Calculated properties

Formula & Symmetry & System & Method & Result \\
\hline
HfSnO4 & Cmmm & +1% uniaxial strain along [100] & GGA-PBE & ΔE vs. the undeformed cell 1.114 meV/atom; uniaxial stress (tension positive) 3.102 GPa \\
Fe2CoNiB4 & Pm & +2% biaxial strain in the (001) plane & PET-OMat-S (machine-learned potential) & ΔE vs. the undeformed cell 7.974 meV/atom; ⟨σ$_∥$⟩ (tension positive) 7.966 GPa \\
hcp Tc & P63/mmc & +2.4% uniaxial strain along [1-100] & PET-OMAD-S (machine-learned potential) & ΔE vs. the undeformed cell 4.946 meV/atom; uniaxial stress (tension positive) 5.591 GPa \\
Cu$_2$ZnSnO$_4$ & P-3m1 & +2.25% (0001) biaxial strain & SevenNet-0 (machine-learned potential) & ΔE vs. the undeformed cell 5.325 meV/atom; ⟨σ$_∥$⟩ (tension positive) 2.742 GPa \\
monoclinic Ag2Al3Co2In3 & Pm, #6 & -3% (001) biaxial strain & PET-OMat-S (machine-learned potential) & ΔE vs. the undeformed cell 11.91 meV/atom; ⟨σ$_∥$⟩ (tension positive) -2.523 GPa \\
BaAlSiH & P3m1 & -2.4% (0001) biaxial strain & DFT-LDA & ΔE vs. the undeformed cell 11.55 meV/atom; ⟨σ$_∥$⟩ (tension positive) -3.955 GPa \\
ordered Mg$_{0.25}$Zn$_{0.75}$O & I-42m & +3% (100) biaxial strain, out-of-plane dimension fixed & GGA-PBE & ΔE vs. the undeformed cell 17.06 meV/atom; ⟨σ$_∥$⟩ (tension positive) 6.993 GPa \\
Ta3VN4O4 & Cm & +3% uniaxial strain along [010], other dimensions held & SevenNet-l3i5+D3(BJ) (machine-learned potential) & ΔE vs. the undeformed cell 11.32 meV/atom; uniaxial stress (tension positive) 8.917 GPa \\
BaSnHf$_2$O$_6$ & Pmm2 & +0.8% (001) biaxial strain & r²SCAN & ΔE vs. the undeformed cell 1.530 meV/atom; ⟨σ$_∥$⟩ (tension positive) 2.369 GPa \\
Sn2GeSi5 & Pm & +1.5% biaxial strain in the (100) plane & r²SCAN & ΔE vs. the undeformed cell 5.575 meV/atom; ⟨σ$_∥$⟩ (tension positive) 2.503 GPa \\
6H-SiC & - & +2% (0001) biaxial strain, out-of-plane dimension fixed & Tersoff (force field) & ΔE vs. the undeformed cell 15.02 meV/atom; ⟨σ$_∥$⟩ (tension positive) 11.13 GPa \\
TaWMoN$_3$ & R3 & +1.5% (0001) biaxial strain & PET-MAD-S 1.6 (machine-learned potential) & ΔE vs. the undeformed cell 7.825 meV/atom; ⟨σ$_∥$⟩ (tension positive) 8.043 GPa \\
WMoS3Se & Cm & -2% biaxial strain in the (100) plane & PET-MAD-S 1.6+D3(BJ) (machine-learned potential) & ΔE vs. the undeformed cell 13.03 meV/atom; ⟨σ$_∥$⟩ (tension positive) -5.632 GPa \\
Ba$_2$SrTi$_3$O$_9$ & Cmmm & uniaxial strain ε = -1.2% along [100] & GGA-PBE & ΔE vs. the undeformed cell 1.651 meV/atom; uniaxial stress (tension positive) -3.351 GPa \\
Ge2Y2Te5 & P-3m1 & -1.5% biaxial strain in the (0001) plane & rev-vdW-DF2 & ΔE vs. the undeformed cell 3.381 meV/atom; ⟨σ$_∥$⟩ (tension positive) -1.217 GPa \\
Mg3ZnO4 & R-3m & -1.5% biaxial strain in the (10-10) plane & PET-OMat-S+D3(BJ) (machine-learned potential) & ΔE vs. the undeformed cell 4.888 meV/atom; ⟨σ$_∥$⟩ (tension positive) -5.643 GPa \\